tin arsenide Sn₃As₄ (space group P-43m, #215) by r2SCAN -> cell parameter a 5.816 Å, calculated density 5.537 g/cm³, average nearest-neighbor distance 2.652 Å
calcium lead telluride Ca₄PbTe₅ (space group I4/mmm, #139) by r2SCAN -> cell parameter a 4.538 Å, cell parameter along the c axis 32.11 Å, calculated density 5.050 g/cm³, average nearest-neighbor distance 3.192 Å, shortest center-to-vertex distance in the Te coordination polyhedron 3.181 Å, maximum first-shell Te–neighbour separation r_max 3.257 Å
HfZr₃SeTe₇ (space group Pm, #6) by r2SCAN+D3(BJ) -> cell parameter a 6.841 Å, b lattice parameter 3.959 Å, cell parameter along the c axis 13.41 Å, calculated density 6.513 g/cm³, average nearest-neighbor distance 2.838 Å, β (conventional cell) 90.15 °
magnesium cadmium mercury telluride MgCd₃Hg₂Te₆ (space group P3m1, #156) by HSE06 -> cell parameter a 4.628 Å, cell parameter along the c axis 22.71 Å, calculated density 6.022 g/cm³, average nearest-neighbor distance 2.831 Å